[HSE06 + spin-orbit coupling] tetragonal Cu₂BeGeTe₄ (#82), mobile holes (h⁺): largest ratio of power factor to scattering time at room temperature = 5.0 ×10¹⁰ W/(m K² s), largest ratio of power factor to scattering time at 600 K = 17 ×10¹⁰ W/(m K² s), largest ratio of power factor to scattering time at 900 K = 34 ×10¹⁰ W/(m K² s)
[DFT (r2SCAN)] Sc11Ru4 (Fm-3m): maximum phonon wavenumber = 289 cm^-1, phonon band center = 167 cm^-1, Debye characteristic temperature from the first moment of the phonon spectrum = 320 K, largest phonon DOS gap = 0 cm^-1, energy of zero-point lattice vibrations = 31.1 meV atom⁻¹, constant-volume specific heat capacity at 298 K = 0.391 J/g·K
[DFT (r2SCAN)] La2ScGaO6 (P21/c): largest ωLO among the polar modes = 655 cm^-1
[PBEsol + spin-orbit coupling] rhombohedral Rh₃Te₈ (#148): resistivity at room temperature with current parallel to a = 53 μΩ cm, resistivity parallel to c at room temperature = 160 μΩ cm